First-principles data

adsorption structure of H$_2$Se on bare, non-hydroxylated m-HfO$_2$($\bar{1}$11), coverage 0.76 per nm², reacted: split into SeH (on Hf) and H (on O), 1 Se-H bond opened | r²SCAN+rVV10 (remark: not checked against measurements; other products may be lower) | E$_{ads}$ for reactive adsorption from the gas phase (negative if exothermic): -1.97 eV